MgCdZn2Si2O8 in Pm by WC (remark: doubtful: it includes the strain energy of another functional's geometry) -> enthalpy of mixing ΔH_mix from the P2/m end members CdZnSiO4 and MgZnSiO4 6.219 meV atom⁻¹